Task: estimate the harmonic transition-state theory on rev-vdW-DF2 result for the reaction Ir(CH2CHCH2)3* + O* → Ir(CH2CHCH2)2(CH2CHCH)* + OH* on Ir(211) precovered with 7.7 O per nm² (1.82 nm² cell) (remark: this method missed its lab check on clean surfaces' barriers; a lower path, on which other bonds change too, may exist; may be too fast, as any rise to the separated fragments isn't counted).
Answer: log10 of the forward rate constant in s⁻¹ at 200 °C, per site at unit coverages 1.1, log10 of the forward rate constant in s⁻¹ at 300 °C, per site at unit coverages 2.8 and log10 of the forward rate constant in s⁻¹ at 400 °C, per site at unit coverages 4.0